Simulation summary

| crystal | functional | remark | energy of the defect at the boundary minus that of the same defect in bulk IrAl [eV] |
|---|---|---|---|
| diffusion of the Al vacancy along the Σ5 (310)[001] symmetric tilt grain boundary in CsCl-type IrAl | RPBE | not checked against measurements | 0.37 |